LiTi3Se6 in P-3m1, neutral Se vacancy (site 1 of 3), 30-atom cell; rev-vdW-DF2; D(E) averaged from about 0.4 eV below to about 0.4 eV above E_F 0.528 states/eV per atom
FeB-type TiSi (0 1 0) surface, 5.5 Å thick; PBE; D(E) averaged from about 0.2 eV below to about 0.2 eV above E_F 0.606 states/eV per atom
AgCuAl in Imm2; PBEsol; D(E) averaged from about 0.4 eV below to about 0.4 eV above E_F 0.229 states/eV per atom; VRH shear modulus G 35.00 GPa; Young's modulus (Voigt–Reuss–Hill average) 96.29 GPa; ν_H 0.376
ScYN2 (1 1 0) surface in #123, 7.0 Å thick; PBEsol (remark: doubtful: the gap is so narrow that the bands may be crossed or inverted); computed E_g 0.05 eV
delta-MoN in #186, chlorine incorporated on the nitrogen sublattice (site 2 of 2), 1 of 16 replaced; r2SCAN; D(E) averaged from about 0.4 eV below to about 0.4 eV above E_F 0.377 states/eV per atom
NbMoN2 in #187; AM05; D(E) averaged from about 0.4 eV below to about 0.4 eV above E_F 0.532 states/eV per atom
Pd5Pt3 in #139; PET-OMat-S (machine-learned potential); VRH shear modulus G 46.45 GPa; Young's modulus (Voigt–Reuss–Hill average) 129.1 GPa; highest Γ-point phonon frequency of the simulation cell 221.0 cm^-1; enthalpy of mixing ΔH_mix with respect to pure Fm-3m platinum and Fm-3m palladium -44.89 meV/atom; ν_H 0.389; longitudinal acoustic velocity (polycrystalline average) 4.116 km s⁻¹
HgZnSeTe in #160; SevenNet-l3i5 (machine-learned potential); volume 30.0 Å³/atom
MoB (1 1 0) surface in #141, 6.5 Å thick; PBEsol; D(E) averaged from about 0.4 eV below to about 0.4 eV above E_F 0.490 states/eV per atom
GeSiO4 (0 1 0) surface in #65, 9.2 Å thick; HSE06@PBE; computed minimum direct band gap 3.949 eV
zinc-blende AlP, selenium incorporated on the phosphorus sublattice, 1 of 27 replaced; r2SCAN (remark: doubtful); substitution energy E_sub 0.54 eV
GeSi5N8 in #82; HSE03; computed largest E_g near the Fermi energy 4.849 eV; computed occupied-unoccupied gap 4.849 eV
HfTiZr2O8 in I-42m, neutral Ti-on-Zr antisite, 48-atom cell, from the pure elements; r2SCAN+rVV10; defect formation energy 1.52 eV
SnCuO2 in P4mm, sheet, 1 layer; PBE+D3(BJ) (remark: doubtful); cleaving energy 0.39 J/m2
BiSbSeTe2 in #8; TPSS (remark: doubtful: the gap is so narrow that the bands may be crossed or inverted); computed E_g 0.06 eV
ScInGaAl2N5 in Cm; LDA (remark: doubtful: it includes the strain energy of another functional's geometry); energy of mixing ΔE_mix (reference states: In2GaAl2N5 and Sc2GaAl2N5, both in space group Imm2) -4.887 meV/atom
CSi2 (1 1 0) surface in #74, 3.8 Å thick; PET-OMat-S (machine-learned potential); E_surf 1.04 J/m2
CoCuAl4 in #123; PBEsol; volume 15.2 Å³/atom
Ruddlesden–Popper Sr3Ti2O7 in I4/mmm, Ta substituting for Ti, 1 in 4; PBEsol (remark: doubtful); M_tot per cell 0.022 Bohr magnetons; maximum local spin moment 0.138 Bohr magnetons
NaLi5Cl4Br2 in #12; LDA; conduction-band effective mass 0.37 m_e
CdHgSSe in #156; Stillinger-Weber (force field); volume 26.4 Å³/atom
CuAl2 (0 1 0) surface in #65, 5.8 Å thick; revPBE+D3(BJ); work function Φ 4.32 eV
Rb2SnI6 in #225; BLYP; formation energy from the elements -0.92 eV per atom
Ti2WMoSe4Te3S in #6; PBE+D3(BJ); formation energy from the elements -0.64 eV per atom
TiSb2 in #140; PBE; D(E) averaged from about 0.4 eV below to about 0.4 eV above E_F 0.403 states/eV per atom
ZrTiN2 (11-20) surface in #187, 9.1 Å thick; PBEsol; D(E) averaged from about 0.2 eV below to about 0.2 eV above E_F 0.538 states/eV per atom
MgZn2O3 (1 0 0) surface in #5, 4.8 Å thick; PET-OMAD-S (machine-learned potential); E_surf 1.26 J/m2
BaCu2S2 in #139, rubidium incorporated on the barium sublattice, 1 of 5 replaced; r2SCAN; lattice parameter a 3.885 Å; length of lattice vector c 12.74 Å; average distance from the dopant site to its 8 nearest neighbors 3.319 Å; change in average atomic volume 0.665 %
SiO2 in Pna21, (100) surface, 12.7 Å film; LDA; electron affinity (EA) 4.93 eV; vs measured: SiO2 (phase not stated): electron affinity = 0.9 eV
3R-MoSSe in #160, atomically thin sheet, 1 ML; SCAN (remark: doubtful); electron affinity (EA) 3.66 eV
Cu2Cd3Sn3O8 in #5, aluminum incorporated on the tin sublattice (site 2 of 2), 1 of 6 replaced; r2SCAN+D3(BJ); substitution energy E_sub -2.24 eV
MnCoPdNi (1 1 0) surface in #25, 6.5 Å thick; PBE; D(E) averaged from about 0.2 eV below to about 0.2 eV above E_F 0.945 states/eV per atom; spin polarisation of the electronic states near the Fermi level -67.81 %; maximum local spin moment 3.823 Bohr magnetons